DFT results

compound, system, functional, remark, bond dissociation energy at 0 K [eV]
the gas-phase dissociation NbCl5(py) → NbCl4(py) + Cl, py: pyridine, B2GP-PLYP-D3(BJ)//ωB97X-D3(BJ), not checked against measurements, 3.10